DFT results

## orthorhombic Hf2ZrTi3Nb3Ga3 (Cmm2, orthorhombic)
PBEsol+DMFT results
largest long-lived d-shell local moment in the paramagnetic state: 0.164 Bohr magnetons
largest instantaneous d-shell magnetic moment: 1.750 Bohr magnetons
mass enhancement m*/m: 1.111

## trigonal BaZrSb2O8 (P-3m1, trigonal)
PBEsol results
average volume per atom: 17.9 Å^3/atom

## cubic Zn3SnO (zinc tin oxide) (Pm-3m, cubic)
HSE06 results
remark: without LO-TO splitting
highest optical phonon frequency at Γ: 232 1/cm

## Sr2Br3Cl (P-4m2)
PBEsol results
ε_s: 8.8

## SiTe2 (Ibam)
AFQMC results
cohesive energy of the solid: 3.231 eV/atom

## hexagonal CoCN2 (P6_3/mmc, hexagonal)
PET-OMat-S (machine-learned potential) results
highest phonon frequency at q = 0 for the cell used in the calculation: 1937 1/cm

## tetragonal PbGeTe4 (I422, tetragonal)
PBEsol results
wavenumber of the lowest-lying optical phonon at the Brillouin zone centre (negative if imaginary): -87.85 1/cm

## W2S (P4/nmm)
rVV10 results
wavenumber of the lowest-lying optical phonon at the Brillouin zone centre (negative if imaginary): 65.48 1/cm